Calculated properties

The (101) surface of Ca3Bi2O [Pbam] was studied in r²SCAN, where its γ_surf equals 0.57 J m⁻².
Within r²SCAN, NiCuSb2 [P-3m1] is found to have a ΔEf of -0.13 eV per atom.